crystal & space group & system & theory & shortest Mn–C bond length, q = 0 [Å] & displacement of Mn from the lattice site in charge state 0 [Å] \\
\hline
C & Fd-3m, cubic & manganese substitutional & r²SCAN & 1.74 & 0.02 \\